Computed values

C on O's site near the interface of amorphous Al2O3 on amorphous InGaZnO4, 6.3 Å into the amorphous InGaZnO4 from interface 2 by TASK (remark: one site in one model; shallow levels aren't counted; includes a wider rearrangement of the stack) → stable charge across the gap of amorphous InGaZnO4 4 e